DFT results

r2SCAN gives rhombohedral Ni3Au3Te8 (R-3m, rhombohedral) a lattice constant a of 7.827 Å and a lattice constant c of 19.85 Å.

MACE-MPA-0 (machine-learned potential) gives cubic TaNb3Co8Ga4 (Pm-3m, cubic) a shear modulus (Hill average) of 56.38 GPa, a Young's modulus (Hill average) of 155.4 GPa, a highest zone-centre vibration of the computed cell of 250.1 cm⁻¹, an energy of mixing from TaCo2Ga and NbCo2Ga in the Fm-3m structure of -0.886 meV/atom and a Poisson's ratio (Hill average) of 0.378.

HSE06 gives monoclinic Sc2Nb2Fe2Si3Ge (Cm, monoclinic) a density of states within about 0.4 eV of the Fermi level of 0.507 states/eV per atom.

HSE06 gives the (100) facet of tetragonal AgBGeO4 (I-4, tetragonal) (slab thickness = 9.7 Å) a theoretical smallest direct gap of 3.738 eV.

ADP (force field) predicts that the (001) facet of A15 Cr (slab thickness = 10.7 Å) has a surface energy of 2.11 J/m². Experiment gives Cr (bcc, Im-3m) a mean surface energy of 2.2 J/m².

LDA gives the P_C defect (site 4 of 6) in orthorhombic Nb2W3MoC6 (Pmm2, orthorhombic) (dopant: P, 16.7%) a density of states within about 0.4 eV of the Fermi level of 0.354 states/eV per atom.

HSE06 gives the As_Sb defect (5-fold site) in a sheet of InSb2S4F (1-in-8 replacement) a lattice constant a of 3.839 Å, a lattice constant b of 16.91 Å, a height between the outermost atoms of 4.862 Å, a mean distance from the doped site to its 5 nearest neighbours of 2.638 Å and a change in area per atom of 1.214 %.

r2SCAN gives the Al_Pb defect (site 1 of 2) in monoclinic MgPb2SnTe4 (P2/m, monoclinic) (1-in-8 replacement) (remark: doubtful) a net spin moment of the cell of 0.333 μB and a largest spin moment on one atom of 0.092 μB.